Compound & Symmetry & System & Method & Result \\
\hline
CuPt-ordered GaP0.5As0.5 & - & (0001) plane strained biaxially by -0.5% & r2SCAN & out-of-plane strain ε_⊥ for the (0001) orientation 0.225 % \\
Sn3CdPb2Se6 & C2/m, monoclinic & keeping the Pb2CdSn3S6 lattice & HSE06 & theoretical minimum direct band gap 0.390 eV \\